First-principles data

## corundum-type In2O3 (R-3c)
r²SCAN results
mean on site force constant (In): 259 N/m
mean on site force constant (O): 186 N/m

## Cu2O (Imma)
r²SCAN results
remark: has imaginary modes; may be too low, without LO-TO splitting
highest phonon frequency: 673 cm-1

## SrYAgSeS2 (Cmcm, orthorhombic), hole carriers
HSE06 with spin–orbit coupling results
Seebeck coefficient at 600 K (doping 1e+18 per cm³): 624 μV/K
Seebeck coefficient at 600 K (doping 1e+19 per cm³): 428 μV/K
Seebeck coefficient at 600 K (doping 1e+20 per cm³): 244 μV/K
Seebeck coefficient at 600 K (doping 1e+21 per cm³): 95 μV/K

## x-Ca2SiO4
HSE06 results
electronic permittivity: 2.66
refractive index: 1.63
birefringence: 0.014
reflectance below the gap: 0.058
electronic polarisability: 8.46 Å³ per formula unit
measured: Ca2SiO4 (β (larnite), P21/c): refractive index = 1.715 (at 589 nm); Ca2SiO4 (β, P21/c): size of the birefringence = 0.016

## CsNdS2 (P63/mmc, hexagonal), evaluated at temperature T = 300 K
r2SCAN+rVV10 results
cubic forces at classical thermal displacements percent of harmonic: 20
four phonon percent of heat carrying phonons scattering: 9
tunnelling percent of conductivity: 2

## Mg2MnN2 (C2/m, monoclinic)
r²SCAN results
rms displacement along one axis at 0 K (Mg): 0.051 Å
rms displacement along one axis at 0 K (Mn): 0.042 Å
rms displacement along one axis at 0 K (N): 0.053 Å

## RbLaSi(CN2)4 (I-4, tetragonal)
r²SCAN results
remark: signs depend on the cell's orientation
second-harmonic coefficient (d14): 0.73 pm/V
second-harmonic coefficient (d31): 0.21 pm/V

## VRhSn (F-43m)
r²SCAN results
elastic constant (C11): 231 GPa
elastic constant (C12): 128 GPa
elastic constant (C44): 50.7 GPa